compound & symmetry & theory & remark & average DOS within approximately ±0.2 eV of the Fermi level [states/eV per atom] \\
\hline
AuIn$_2$Pt$_5$ & No. 139 & OFR2 & doubtful: the average over energy may be far from the value at the Fermi level itself, and can even change the other way & 0.550 \\